According to r²SCAN with spin–orbit coupling, valence-band holes in C11b MoSi2 (remark: The undoped crystal's own electrons and holes change the coefficient by 10 μV/K or more up to 10²¹ per cm³ at 300 K, up to 10²¹ at 600 K and up to 10²¹ at 900 K, and the second set's often at heavier doping and lower temperature too. Those values hang on the overlap, and on giving electrons and holes the same relaxation time. HSE06 gives these bands no gap) has a Seebeck coefficient at 600 K (doping 1e+18 per cm³) of 0 μV/K, a Seebeck coefficient at 600 K (doping 1e+19 per cm³) of 0 μV/K, a Seebeck coefficient at 600 K (doping 1e+20 per cm³) of 0 μV/K and a Seebeck coefficient at 600 K (doping 1e+21 per cm³) of 4 μV/K. At the r²SCAN with spin–orbit coupling level, valence-band holes in hexagonal antiperovskite BiBa3N (remark: The undoped crystal's own electrons and holes change the coefficient by 10 μV/K or more up to 10¹⁸ per cm³ at 900 K, and the second set's often at heavier doping and lower temperature too. Those values hang on the gap, and on giving electrons and holes the same relaxation time. r2SCAN usually makes a gap too narrow. HSE06 gives these bands a gap of 0.99 eV) shows a Seebeck coefficient at 600 K (doping 1e+18 per cm³) of 476 μV/K, a Seebeck coefficient at 600 K (doping 1e+19 per cm³) of 283 μV/K, a Seebeck coefficient at 600 K (doping 1e+20 per cm³) of 125 μV/K and a Seebeck coefficient at 600 K (doping 1e+21 per cm³) of 57 μV/K.